CCC* → C2* + C* on O/Ru(10-15) (O precoverage = 14.8 nm⁻²), 1.35 nm² cell | RPBE//rev-vdW-DF2 (remark: the surface itself rearranges; the layer rearranges into a higher form than its reference, and a lower one may exist; the search may have missed a lower arrangement of the layer; only an estimate, as no saddle converged) | energy barrier for the surface reaction from the adsorbed initial state: 0.58 eV | activation barrier for the back reaction starting from separately adsorbed products: 0.45 eV | change in transition-state energy from the clean surface, with both energies relative to the gas: 2.95 eV
4H-SiC, Mg_{Si}–Al_{Si}, 4H polytype, charge 0, spin 3/2, on the hexagonal site of Si and the quasi-cubic site of Si, about Cs symmetry, nucleus: C with 3 Si at 1.86 to 1.87 Å and 1 Mg at 2.12 Å, 3.53 Å from the atom with the most spin | HSE06 | isotropic HFCC for ¹³C: 13.3 MHz | ¹³C anisotropic hyperfine parameter b (A∥ = a + 2b): 15.1 MHz | Voronoi atomic spin population ρ: 0.487 electrons | integrated s spin density inside the atomic PAW sphere: 0.015 electrons | PAW-sphere p spin population of the atom: 0.267 electrons